First-principles data

According to DD-RSH-CAM, RaSrHfSnO6 (space group F-43m) has a calculated widest gap in the density of states around E_F of 6.726 eV and a calculated HOMO-LUMO energy gap ΔE_HL of 6.726 eV.
According to HSE06, Zn on the Tl site (site 1 of 2) in RbScTl2Cl6 (space group R3) (25% Zn) has a calculated widest gap in the density of states around E_F of 2.261 eV, a calculated HOMO-LUMO energy gap ΔE_HL of 0.982 eV, a total spin moment per cell of 1 Bohr magnetons and a largest local magnetic moment (spin contribution) of 0.341 Bohr magnetons.
At the WC level, Cl on the Se site (site 1 of 2) in Li2BaSiSSe3 (space group Cm) (1 in 12) (remark: doubtful) shows a calculated widest gap in the density of states around E_F of 1.328 eV.
At the HISS+SOC level, Bi substituting for Sb (site 2 of 3) in In2Al2PSb3 (space group P1) (1 in 12) shows a calculated widest gap in the density of states around E_F of 0.874 eV and a calculated HOMO-LUMO energy gap ΔE_HL of 0.874 eV.
At the M06-SX level, P on the Se site (site 3 of 4) in Ga8Te3Se4S (space group P1) (1 in 8) shows a calculated widest gap in the density of states around E_F of 0.875 eV and a calculated HOMO-LUMO energy gap ΔE_HL of 0.000 eV.
According to r²SCAN, neutral Cu at an interstitial site in In6ReO12 (space group R-3) (38-atom cell) has a calculated widest gap in the density of states around E_F of 0.804 eV and a calculated HOMO-LUMO energy gap ΔE_HL of 0.119 eV.
At the r2SCANh level, neutral interstitial S in Cd5ZnS2Se4 (space group Cm) (36-atom cell) shows a calculated widest gap in the density of states around E_F of 1.676 eV and a calculated HOMO-LUMO energy gap ΔE_HL of 1.676 eV.
According to r2SCAN+D3(BJ)-ATM+SOC, Na on the Ca site in cubic calcium metasilicate perovskite (space group Pm-3m) (1 in 8) has a calculated widest gap in the density of states around E_F of 5.064 eV and a calculated HOMO-LUMO energy gap ΔE_HL of 0.000 eV.